When Zr2AuZn (Cmmm) is calculated with r²SCAN, the frequency of the lowest Γ-point optical mode (negative values denote imaginary frequencies) is 75.36 cm^-1.

When fluorite-type LuH2 (Fm-3m) is calculated with r²SCAN, the average DOS within approximately ±0.2 eV of the Fermi level is 0.181 states/eV per atom, the ⟨vF⟩ is 7.692 10⁵ m/s, the intraband plasma frequency ωp (isotropic average) is 5.261 eV and the directionally averaged resistivity–mean free path product is 13.94 10⁻¹⁶ Ω m².

We ran HSE on NbWAl (I4mm) (remark: doubtful: it includes the strain energy of another functional's geometry) and found that its heat of formation is -0.14 eV/atom.

When NSe2 (Im-3) is calculated with LDA, the frequency of the lowest Γ-point optical mode (negative values denote imaginary frequencies) is -59.52 cm^-1.

We ran LDA on LaBi2O4Br (P4/mmm) and found that its cell volume per atom is 17.8 Å^3/atom.

When Mg2ZnC3N6 (C2/m) (under 16 GPa) is calculated with HSE, the calculated lowest direct bandgap is 4.924 eV.

When Sr3ZnMg3Si2 (P-62m) is calculated with MACE-MPA-0 (machine-learned potential) (remark: without LO-TO splitting), the top zone-centre optical mode is 215 cm^-1.

We ran r2SCAN+SOC on Y3GaN (Pm-3m) and found that its average DOS within approximately ±0.2 eV of the Fermi level is 0.367 states/eV per atom.

When ordered Cd0.5Hg0.5SbAs (Pm) is calculated with r2SCAN-L, the calculated band gap is 0.00 eV.

We ran HSE on YNiCdSi2 (I-4m2) (same cell size and shape as YNiZnSi2) and found that its frequency of the lowest Γ-point optical mode (negative values denote imaginary frequencies) is 126.5 cm^-1.

We ran LDA on BaMnSnSb (Cmcm) and found that its calculated band gap is 0.00 eV.

We ran r²SCAN on MnP-type WP (+4.5% equibiaxial strain in (001), other strain components zero) and found that its frequency of the lowest Γ-point optical mode (negative values denote imaginary frequencies) is 103.7 cm^-1.